Calculations on CuScSn2Se5 (No. 36) with r2SCAN+rVV10 yield an average Bader volume of Cu of 13.8 Å³, an average Bader volume of Sc of 10.6 Å³, an average Bader volume of Sn of 23.3 Å³ and an average Bader volume of Se of 29.7 Å³.

With DFT (r2SCAN), we obtain for PrNi2Ge2 (No. 139) a real permittivity ε′ at 633 nm of 1.9 and an imaginary permittivity ε″ at 633 nm of 9.4.

Calculations on Rb2NaBO3 (C2) with hybrid DFT (HSE06) yield a calculated Eg^dir of 4.47 eV and a calculated electronic band gap Eg with SOC included of 4.39 eV.

With DFT (r2SCAN), we obtain for Mg5RuZn6 (No. 65) a 450 nm reflectance of 66 %, a 550 nm reflectance of 65 %, a 633 nm reflectance of 67 % and a 650 nm reflectance of 67 %.